First-principles data

Within r²SCAN+rVV10, Sr₂InSbP [P2₁/m, #11] is found to have a density ρ of 4.52 g/cm³.
Within r²SCAN+rVV10, C₁₁H₁₄OS [P1̄, #2] is found to have a density ρ of 1.32 g/cm³.
Within r2SCAN, KPbVO4 [Pnma] is found to have a density ρ of 5.32 g/cm³.
CoV₃O₈ [P1, #1] was studied in r²SCAN+U, where its density ρ equals 2.15 g/cm³.
Ba₄SrAg [P2₁/m, #11] was studied in r2SCAN (remark: elastically unstable), where its density ρ equals 3.74 g/cm³.
Ba₂PtIn₆ [P3̄m1, #164] was studied in r2SCAN (remark: elastically unstable), where its density ρ equals 7.51 g/cm³.
Ba₂ZrTaS₆ [P2₁/c, #14] was studied in r2SCAN, where its density ρ equals 5.11 g/cm³.
Within r²SCAN+U, Mn₃VSb₂(PO₄)₆ [R3, #146] is found to have a density ρ of 3.65 g/cm³.
La₁₂Co₆Bi [Im3̄, #204] was studied in r2SCAN, where its density ρ equals 6.91 g/cm³.
Within r²SCAN+rVV10, Ge₄SbTe₅ (GST415) [Immm, #71] (remark: elastically unstable) is found to have a density ρ of 6.46 g/cm³.
Within r2SCAN, Zr₄TaZn₃ [P4/mmm, #123] (remark: elastically unstable) is found to have a density ρ of 8.09 g/cm³.
Ba₃GeO [Imma, #74] was studied in r²SCAN+rVV10, where its density ρ equals 5.46 g/cm³.
W₄Mo₃Cr [P4/mmm, #123] was studied in r2SCAN, where its density ρ equals 14.6 g/cm³.
Within r2SCAN, Ni₂Pt [I4₁/amd, #141] is found to have a density ρ of 14 g/cm³.
Within r2SCAN, Ba₃ZrRu₂O₉ [P6₃/mmc, #194] is found to have a density ρ of 6.77 g/cm³.
Ba3BiRu2O9 [C2/c] was studied in r2SCAN, where its density ρ equals 7.08 g/cm³.
Within r2SCAN, Sc₃IrO₇ [C222₁, #20] (remark: elastically unstable) is found to have a density ρ of 5.89 g/cm³.
PdV₄Se₈ [F4̄3m, #216] was studied in r2SCAN (remark: elastically unstable), where its density ρ equals 5.78 g/cm³.
Within r²SCAN+rVV10, SnS₂ (stannic sulfide) [R3̄m, #166] (remark: elastically unstable) is found to have a density ρ of 3.93 g/cm³. In the lab, SnS2 (P-3m1) shows a density of 4.5 g/cm³ (288 to 298 K).
Within r2SCAN, Ag2Sn [I4/mmm] (remark: elastically unstable) is found to have a density ρ of 9.29 g/cm³.
Within r2SCAN, Sc₃ZnC [R3̄c, #167] is found to have a density ρ of 3.94 g/cm³.
Within r2SCAN, Y₂Pt₃ZnSn₄ [P4̄m2, #115] is found to have a density ρ of 10 g/cm³.
DyNiAl [P6̄2m, #189] was studied in r2SCAN, where its density ρ equals 7.72 g/cm³.
Ba6Ca2Ru3TaO18 [P3m1] was studied in r2SCAN, where its density ρ equals 6.21 g/cm³.
Within r2SCAN, HfNiPtAl [F-43m] is found to have a density ρ of 12.5 g/cm³.
LaCrO₃ (lanthanum orthochromite) [Imma, #74] was studied in r²SCAN+U, where its density ρ equals 6.75 g/cm³. Experimentally, LaCrO3 (perovskite, Pnma) has a density of 6.773 g/cm³ (from unit-cell volume).
Mn₃Sn [Fm3̄m, #225] was studied in r2SCAN (remark: elastically unstable), where its density ρ equals 7.20 g/cm³.
NiPd3 [I4/mmm] was studied in r2SCAN, where its density ρ equals 11.1 g/cm³.
Sc2ZnGa9 [P4/mmm] was studied in r2SCAN, where its density ρ equals 6.39 g/cm³.
Within r²SCAN+rVV10, Sn4GeSe5 [I4] is found to have a density ρ of 5.97 g/cm³.
Within r2SCAN, U₂N₂S [P3̄m1, #164] is found to have a density ρ of 10.5 g/cm³.
Within r2SCAN, Rh2AsO6 [Pnnm] is found to have a density ρ of 6.66 g/cm³.